DFT-PBEsol gives the (112̄0) surface of Al₂NiPd₃Zr₂ (#156) (t_film = 10.5 Å) a workfunction of 4.39 eV.